First-principles data

Ag2HgSnS2Se2 in Fmm2 by B3PW91 => computed band gap Eg 0.93 eV
HfZr3S6Se2 in R-3m by DFT (r2SCAN) => cell volume per atom 24.3 Å³ per atom
VSiC2 in P3m1, +1% strain applied along the [11-20] axis by MACE-MPA-0 (machine-learned potential) => cell volume per atom 11.1 Å³ per atom
WSe3 in P-421m by SevenNet-0 (machine-learned potential) (remark: doubtful: it includes the strain energy of another functional's geometry) => formation energy from the elements 0.22 eV/atom